DFT results

Task: estimate the r²SCAN result for the (103) surface plane of MnWB in Fmmm.
Answer: electron work function 4.57 eV